G0W0@ωB97X-D3(BJ)//ωB97X-D3(BJ) gives gaseous B(vinyl) (name: vinylboron) a binding energy of occupied level 1 (counted from the highest, with levels of like energy grouped) of 8.8 eV, a binding energy of occupied level 2 (counted from the highest, with levels of like energy grouped) of 11.7 eV, a binding energy of occupied level 3 (counted from the highest, with levels of like energy grouped) of 14.1 eV, a binding energy of occupied level 4 (counted from the highest, with levels of like energy grouped) of 15.6 eV and a binding energy of occupied level 5 (counted from the highest, with levels of like energy grouped) of 17.5 eV. ωB97M-V/SMD//B3LYP-D4 with 12 explicit outer waters gives aqueous [Au(C3H3O4)(H2O)3]²⁺ (square planar, singlet, ligand bound by 1 carboxyl O, protonated at carboxyl O; ligand, in any protonation state: malonate) (remark: a species may have a lower form) a total intrinsic atomic orbital charge on the outer waters of 0.77 e. DFT-r2SCAN predicts that an O atom (bonded to 4 In; 3.46 Å from the defect) at an O vacancy (charge +2; the missing O was bonded to 2 In and 1 Zn; nearest metals Zn at 1.9 Å, In at 2.2 Å, In at 2.3 Å, In at 3.2 Å and In at 3.5 Å) in amorphous In-Ga-Zn oxide (In:Ga:Zn = 10:1:1) (remark: not checked against measurements; a learned potential made the glass; without the cell's charged background, about 0.2 eV higher per unit of positive charge; with the core hole its sign may differ) has an initial-state O 1s binding-energy shift (relative to its element's mean in the defect-free film) of 0.13 eV and an initial-state O 1s binding-energy shift (relative to the same atom without the defect) of 0.32 eV. DFT-r2SCAN predicts that an O vacancy near the Al₂O₃/In-terminated InP(001) interface (4.6 Å into the amorphous Al2O3 from interface 1, the upper cation-terminated (001) face of InP against Al2O3, at a site bonded to 3 Al, Fermi level at the VBM of InP, against O2 molecules) (remark: one site in one model; a charge may be bound only by the small cell; a lower structure may be missing; not checked against measurements) has a formation energy (charge +2) of 1.88 eV. RPBE//rev-vdW-DF2 gives SiH₂I₂* → SiHI₂* + H* on Ni/Si-terminated NiSi(111) with 8.6 preadsorbed CO per nm² (surface cell area 1.16 nm²) (remark: not checked against measurements; the surface itself rearranges; it may split as it lands; the layer rearranges into a higher form than its reference, and a lower one may exist) a reaction energy (each species adsorbed separately) of 1.03 eV. a mean-field microkinetic model on r2SCAN+rVV10//rev-vdW-DF2 (worse than guessing on published processes) gives thermal ALD of Mo5Si3 on Si-terminated Mo5Si3(110) from Mo((CH3)3CN)2(N(CH3)2)2, then SiH3N(CH3)2 (doses: 10 Pa for 2 s then 100 Pa for 10 s, with 5 s purges) (remark: this model missed its lab check; growth from the precursor alone may be false; the model has no sink for the precursor's carbon, so any that stays limits growth; no growth of Mo5Si3, with solid Si3N4 favoured; that may be false, as this functional puts deposition too far uphill; not yet steady) a net Mo growth per cycle (300 °C) of 0.042 atoms/nm² and a net Si growth per cycle (300 °C) of 0.084 atoms/nm². r2SCAN-D4/SMD//B3LYP-D4 predicts that the HF₂⁻-induced splitting of the Si–N bond of the water-solvated silicon nitride cluster Si(NH₂)₃-NH₂ (1 extra explicit H2O, 1 M etchant, associative mechanism) (remark: this method missed its lab check; the change with temperature is unreliable; with so few waters the barrier may be far off; ωB97M-V's Si-N barriers are far below those from measured etch rates) has a log10 of the Eyring rate per bond in s⁻¹ (80 °C, 1 mol/L of etchant) of 3.8. RPBE + transition-state theory with a kT/h prefactor predicts that a vacant O site near the interface between SiO₂ and relaxed Si₀.₂₅Ge₀.₇₅(001) (0.1 Å into the Si0.25Ge0.75 from interface 1, total charge 0, reaction: Si-Si + H2 → Si-H + H-Si) (remark: one path at one site in one model; may include a change elsewhere in the stack; not checked against measurements) has a log10 of the zero-point-corrected reverse rate per second (at 125 °C) of -8.9 and a log10 of the zero-point-corrected reverse rate per second (at 400 °C) of 0.3.